Simulation summary

MACE-MPA-0 (machine-learned potential) gives the niobium chromium boride Nb2CrB6 (P6/mmm, No. 191) a polycrystalline shear modulus in the Voigt-Reuss-Hill approximation of 200.0 GPa, a Young's modulus (Voigt–Reuss–Hill average) of 480.9 GPa, a second-order elastic constant C11 of 557.0 GPa, a second-order elastic constant C12 of 99.23 GPa, a second-order elastic constant C13 of 169.5 GPa and a second-order elastic constant C33 of 436.0 GPa. MACE-MPA-0 (machine-learned potential) predicts that the Fe-Pd-Ni compound Fe2PdNi5 (Pbam, No. 55) has a polycrystalline shear modulus in the Voigt-Reuss-Hill approximation of 92.62 GPa, a Young's modulus (Voigt–Reuss–Hill average) of 240.5 GPa, a polycrystalline Poisson's ratio ν (Hill average) of 0.298, a longitudinal wave velocity of the polycrystalline aggregate of 5.987 km s⁻¹, a transverse elastic wave velocity in the polycrystal of 3.211 km s⁻¹ and an elastic-constant Debye temperature T_D of 468.6 K. PET-OMAD-S (machine-learned potential) gives Mg3Pb4S3Se4 (R3m) a polycrystalline shear modulus in the Voigt-Reuss-Hill approximation of 29.65 GPa, a Young's modulus (Voigt–Reuss–Hill average) of 75.80 GPa, a second-order elastic constant C11 of 85.52 GPa, a second-order elastic constant C12 of 36.70 GPa, a second-order elastic constant C13 of 42.94 GPa and a second-order elastic constant C33 of 99.33 GPa. SevenNet-l3i5 (machine-learned potential) predicts that the yttrium iron cobalt carbide YFe2CoC (P4/mmm, No. 123) (remark: doubtful: the cell is unstable against strain in DFT) has a polycrystalline shear modulus in the Voigt-Reuss-Hill approximation of 67.69 GPa, a Young's modulus (Voigt–Reuss–Hill average) of 185.1 GPa, a second-order elastic constant C11 of 390.3 GPa, a second-order elastic constant C12 of 158.6 GPa, a second-order elastic constant C13 of 146.6 GPa and a second-order elastic constant C33 of 411.6 GPa. PET-OMAD-S (machine-learned potential) gives the tantalum tungsten silicide TaW3Si8 (C2/m, No. 12) a polycrystalline shear modulus in the Voigt-Reuss-Hill approximation of 157.1 GPa, a Young's modulus (Voigt–Reuss–Hill average) of 375.3 GPa, a polycrystalline Poisson's ratio ν (Hill average) of 0.195, a longitudinal wave velocity of the polycrystalline aggregate of 6.525 km s⁻¹, a transverse elastic wave velocity in the polycrystal of 4.019 km s⁻¹ and an elastic-constant Debye temperature T_D of 552.8 K. MACE-MPA-0 (machine-learned potential) predicts that the barium calcium zinc selenide BaCaZnSe3 (P1, No. 1) (P1 ordering, 67% unlike pairs) has a polycrystalline shear modulus in the Voigt-Reuss-Hill approximation of 13.73 GPa, a Young's modulus (Voigt–Reuss–Hill average) of 35.23 GPa, a maximum zone-centre phonon frequency ω_max of the modelled cell of 222.7 cm⁻¹, a ΔE relative to the Cmcm configuration of 89.82 meV atom⁻¹, a polycrystalline Poisson's ratio ν (Hill average) of 0.282 and a longitudinal wave velocity of the polycrystalline aggregate of 3.168 km s⁻¹. SevenNet-l3i5 (machine-learned potential) gives the lithium ruthenium carbide LiRu3C (Pm-3m, No. 221) a polycrystalline shear modulus in the Voigt-Reuss-Hill approximation of 41.57 GPa, a Young's modulus (Voigt–Reuss–Hill average) of 118.2 GPa, a second-order elastic constant C11 of 425.5 GPa, a second-order elastic constant C12 of 167.3 GPa, a second-order elastic constant C44 of 14.66 GPa and a polycrystalline Poisson's ratio ν (Hill average) of 0.422. PET-OMat-S (machine-learned potential) gives the Sc-Os-Ni compound Sc2OsNi (P4/mmm, No. 123) a polycrystalline shear modulus in the Voigt-Reuss-Hill approximation of 55.63 GPa, a Young's modulus (Voigt–Reuss–Hill average) of 145.3 GPa, a second-order elastic constant C11 of 221.4 GPa, a second-order elastic constant C12 of 77.70 GPa, a second-order elastic constant C13 of 83.54 GPa and a second-order elastic constant C33 of 191.6 GPa. MACE-MPA-0 (machine-learned potential) gives the zinc scandium aluminum oxide Zn2ScAl3O8 (Cm, No. 8) a polycrystalline shear modulus in the Voigt-Reuss-Hill approximation of 73.10 GPa, a Young's modulus (Voigt–Reuss–Hill average) of 193.5 GPa, a polycrystalline Poisson's ratio ν (Hill average) of 0.324, a longitudinal wave velocity of the polycrystalline aggregate of 8.059 km s⁻¹, a transverse elastic wave velocity in the polycrystal of 4.116 km s⁻¹ and an elastic-constant Debye temperature T_D of 625.5 K. SevenNet-l3i5 (machine-learned potential) predicts that Ba2IrNiCd4 (Amm2) has a polycrystalline shear modulus in the Voigt-Reuss-Hill approximation of 14.74 GPa, a Young's modulus (Voigt–Reuss–Hill average) of 38.65 GPa, a polycrystalline Poisson's ratio ν (Hill average) of 0.311, a longitudinal wave velocity of the polycrystalline aggregate of 2.651 km s⁻¹, a transverse elastic wave velocity in the polycrystal of 1.388 km s⁻¹ and an elastic-constant Debye temperature T_D of 155.1 K. PBEsol predicts that CdScPS (R3m, No. 160) (lattice parameters set to CdInPS values) has a polycrystalline shear modulus in the Voigt-Reuss-Hill approximation of 12.09 GPa, a Young's modulus (Voigt–Reuss–Hill average) of 34.05 GPa, a second-order elastic constant C11 of 78.98 GPa, a second-order elastic constant C12 of 50.96 GPa and a second-order elastic constant C13 of 50.38 GPa. MACE-MPA-0 (machine-learned potential) predicts that the zirconium ruthenium iron germanide ZrRuFeGe (F-43m, No. 216) has a polycrystalline shear modulus in the Voigt-Reuss-Hill approximation of 79.42 GPa, a Young's modulus (Voigt–Reuss–Hill average) of 209.8 GPa, a second-order elastic constant C11 of 294.7 GPa, a second-order elastic constant C12 of 145.2 GPa, a second-order elastic constant C44 of 82.70 GPa and a polycrystalline Poisson's ratio ν (Hill average) of 0.321.